Simulation summary

Q: What does hybrid DFT (HSE06) give for InBi (P2/m) (P2/m order with 42% unlike pairs) (remark: doubtful: it includes the strain energy of another functional's geometry)?
A: The total energy with respect to the P2/m configuration with 50% unlike-atom pairs is 10.55 meV atom⁻¹.